Computed values

We ran DFT-r2SCAN on an O atom (bonded to 2 In and 1 Ga; to 2 In and 2 Ga without the defect; 3.46 Å from the defect) at interstitial H (charge -1; as a hydroxyl; nearest metals In at 2.4 Å, Ga at 2.5 Å, In at 2.5 Å, In at 2.7 Å and Ga at 3.0 Å) in amorphous indium gallium oxide with an atomic In:Ga ratio of 1:1 (remark: such values missed their lab check; a learned potential made the glass; metals trap two of the electrons, and in HSE06 such forms are almost never as stable as charge +1; includes a lasting rearrangement of the glass) and found that its ¹⁷O C_Q is 4.33 MHz and its η (EFG) is 0.38.
We ran LAK on r2SCAN geometries on an O atom (neighbours Ga at 1.90 Å (which has 5 O), Zn at 2.16 Å (4 O), In at 2.16 Å (5 O), Zn at 2.17 Å (5 O); 2.49 Å from the defect) at an O vacancy (charge +2; the missing O was bonded to 3 In and 1 Ga; nearest metals In at 2.3 Å, In at 2.3 Å, Ga at 2.5 Å, In at 2.6 Å and In at 3.4 Å) in amorphous In-Ga-Zn oxide (In:Ga:Zn = 5:1:3) (remark: such values missed their lab check; a learned potential made the glass) and found that its ¹⁷O C_Q is 3.57 MHz and its η (EFG) is 0.72.
We ran HSE06 on r2SCAN geometries on an O atom (bonded to 3 In; 3.35 Å from the defect) at interstitial H (charge +1; as a hydroxyl; nearest metals In at 2.6 Å, In at 2.6 Å, In at 2.9 Å, Ga at 3.1 Å and In at 3.1 Å) in reduced-density amorphous InGaZnO₄ (ρ = 5.24 g cm⁻³) (remark: such values missed their lab check; a learned potential made the glass) and found that its ¹⁷O C_Q is 6.10 MHz.
When an O atom (bonded to 3 Ga at 1.84 to 1.98 Å) in amorphous Ga2O3 (defect-free, quenched sample 2) is calculated with HSE06 on r2SCAN geometries (remark: such values missed their lab check; a learned potential made the glass), the ¹⁷O C_Q is 5.22 MHz.
We ran HSE06 on r2SCAN geometries on an O atom (bonded to 2 In, 1 Ga and 1 Zn; 3.81 Å from the defect) at interstitial H (charge +1; as a hydroxyl; nearest metals Ga at 2.4 Å, In at 2.7 Å, In at 2.7 Å, Ga at 3.0 Å and Zn at 3.3 Å) in amorphous phase of In-Ga-Zn-O with 1:3:2 cation stoichiometry (remark: such values missed their lab check; a learned potential made the glass) and found that its ¹⁷O C_Q is -3.18 MHz.
When an O atom (bonded to 2 Ga and 1 Zn; 2.60 Å from the defect) at interstitial H (charge -1; as H on metal; nearest metals Zn at 1.7 Å, Zn at 1.8 Å, Ga at 2.2 Å, Zn at 2.9 Å and Zn at 3.1 Å) in amorphous phase of In-Ga-Zn-O with 1:1:2 cation stoichiometry is calculated with HSE06 on r2SCAN geometries (remark: such values missed their lab check; a learned potential made the glass; usually not the lowest form at this charge; includes a lasting rearrangement of the glass), the ¹⁷O C_Q is 5.72 MHz.
We ran DFT-r2SCAN on an O atom (bonded to 3 In and 1 Zn at 1.96 to 2.62 Å) in amorphous indium zinc oxide with an atomic In:Zn ratio of 1:3 (pristine, quenched model 2) (remark: such values missed their lab check; a learned potential made the glass) and found that its ¹⁷O C_Q is 1.58 MHz and its η (EFG) is 0.69.
We ran HSE06 on r2SCAN geometries on an O atom (bonded to 4 In at 2.12 to 2.47 Å) in glassy In₂O₃ (pristine, quenched model 3) (remark: such values missed their lab check; a learned potential made the glass) and found that its ¹⁷O C_Q is -2.52 MHz.
We ran HSE06 on r2SCAN geometries on an O atom (bonded to 3 In and 1 Ga at 1.91 to 2.62 Å) in amorphous In-Ga-Zn oxide (In:Ga:Zn = 3:1:1) (defect-free, quenched sample 1) (remark: such values missed their lab check; a learned potential made the glass) and found that its ¹⁷O C_Q is 4.11 MHz.
When an O atom (bonded to 3 In; 2.49 Å from the defect) at interstitial H (charge +1; as a hydroxyl; nearest metals Zn at 2.5 Å, Zn at 2.5 Å, In at 2.8 Å, In at 2.9 Å and In at 3.1 Å) in amorphous indium zinc oxide with an atomic In:Zn ratio of 1:1 is calculated with HSE06 on r2SCAN geometries (remark: such values missed their lab check; a learned potential made the glass), the ¹⁷O C_Q is 5.38 MHz.
When an O atom (bonded to 2 In and 1 Ga at 1.87 to 2.17 Å) in amorphous indium gallium oxide with an atomic In:Ga ratio of 3:1 (pristine, quenched model 3) is calculated with HSE06 on r2SCAN geometries (remark: such values missed their lab check; a learned potential made the glass), the ¹⁷O C_Q is 5.75 MHz.
We ran LAK on r2SCAN geometries on an O atom (bonded to 1 In and 3 Zn; to 1 In and 2 Zn without the defect; 3.33 Å from the defect) at interstitial H (charge -1; as a hydroxyl; nearest metals Zn at 2.5 Å, Ga at 2.6 Å, Zn at 2.6 Å, Zn at 2.6 Å and In at 2.7 Å) in amorphous In-Ga-Zn oxide (In:Ga:Zn = 3:1:2) (remark: such values missed their lab check; a learned potential made the glass; it may ionize in a larger cell; metals trap two of the electrons, and in HSE06 such forms are almost never as stable as charge +1; includes a lasting rearrangement of the glass; the sign means little, as η is near 1) and found that its ¹⁷O C_Q is -1.88 MHz.
We ran r2SCAN with semicore states on an O atom (bonded to 2 In and 2 Ga at 1.83 to 2.64 Å) in amorphous phase of In-Ga-Zn-O with 2:2:1 cation stoichiometry (pristine, quenched model 6) (remark: such values missed their lab check; a learned potential made the glass; the sign means little, as η is near 1) and found that its ¹⁷O C_Q is -3.10 MHz.
When an O atom (bonded to 2 In, 1 Ga and 1 Zn at 1.90 to 2.17 Å) in amorphous phase of In-Ga-Zn-O with 4:2:3 cation stoichiometry (pristine, quenched model 1) is calculated with HSE06 on r2SCAN geometries (remark: such values missed their lab check; a learned potential made the glass), the ¹⁷O C_Q is 1.78 MHz.
When an O atom (bonded to 1 Ga and 3 Zn; 3.40 Å from the defect) at interstitial H (charge +1; as a hydroxyl; nearest metals Zn at 2.4 Å, Zn at 2.4 Å, Zn at 2.5 Å, Zn at 2.7 Å and Zn at 2.8 Å) in amorphous phase of In-Ga-Zn-O with 1:1:4 cation stoichiometry is calculated with HSE06 on r2SCAN geometries (remark: such values missed their lab check; a learned potential made the glass), the ¹⁷O C_Q is -4.06 MHz.
When an O atom (bonded to 3 In and 1 Ga; 3.09 Å from the defect) at interstitial H (charge +1; as a hydroxyl; nearest metals In at 2.6 Å, In at 2.7 Å, In at 2.7 Å, Zn at 2.8 Å and Ga at 3.2 Å) in amorphous phase of In-Ga-Zn-O with 2:1:1 cation stoichiometry is calculated with HSE06 on r2SCAN geometries (remark: such values missed their lab check; a learned potential made the glass), the ¹⁷O C_Q is 3.62 MHz.
We ran HSE06 on r2SCAN geometries on an O atom (bonded to 2 In and 1 Zn; to 3 In and 1 Zn without the defect; 3.12 Å from the defect) at an O vacancy holding one H (charge +1; as H on metal; the missing O was bonded to 1 In and 2 Zn; nearest metals In at 1.8 Å, Zn at 2.1 Å, Zn at 2.7 Å, In at 3.6 Å and In at 3.6 Å) in amorphous indium zinc oxide with an atomic In:Zn ratio of 5:1 (remark: such values missed their lab check; a learned potential made the glass) and found that its ¹⁷O C_Q is 4.81 MHz.
We ran HSE06 on r2SCAN geometries on an O atom (bonded to 1 In, 1 Ga and 2 Zn; to 1 In, 1 Ga and 1 Zn without the defect; 2.85 Å from the defect) at an O vacancy (charge +2; the missing O was bonded to 2 Ga and 1 Zn; nearest metals Zn at 1.6 Å, Ga at 2.4 Å, Ga at 2.7 Å, Zn at 3.5 Å and Ga at 3.5 Å) in amorphous In-Ga-Zn oxide (In:Ga:Zn = 2:3:1) (remark: such values missed their lab check; a learned potential made the glass) and found that its ¹⁷O C_Q is -1.58 MHz.
When an O atom (bonded to 1 In, 1 Ga and 1 Zn; 3.15 Å from the defect) at interstitial H (charge -1; as H on metal; nearest metals Zn at 1.7 Å, In at 1.8 Å, In at 2.7 Å, Zn at 3.3 Å and In at 3.4 Å) in amorphous phase of In-Ga-Zn-O with 1:3:6 cation stoichiometry is calculated with DFT-r2SCAN (remark: such values missed their lab check; a learned potential made the glass; usually not the lowest form at this charge), the ¹⁷O C_Q is 5.95 MHz and the η (EFG) is 0.42.